DFT results

Compound & System & Method & Remark & Stable charge with the Fermi level at the VBM of amorphous InGaZn4O7 [e] & Stable charge with the Fermi level at the CBM of amorphous InGaZn4O7 [e] \\
\hline
oxygen interstitial close to the amorphous HfO$_{2}$/amorphous InGaZn$_{4}$O$_{7}$ interface & 0.1 Å into the amorphous HfO2 from interface 2, bonded to 1 O at charge +2, bonded to 2 Hf + 1 In at charge -2 & r2SCAN & one site in one model; shallow levels aren't counted; the defect moves or rebonds away from this site & 1 & -2 \\